- bulk GaAs (F-43m) in which 1.56% of the gallium sites are occupied by beryllium (impurity density 3.4×10²⁰ cm⁻³), periodically doped with neutral impurities, r2SCAN cell parameters from before doping, excluding SOC: r2SCAN meta-GGA (remark: not checked against measurements) Fermi level below the valence band edge 0.141 eV, Fermi level below the conduction band edge 1.078 eV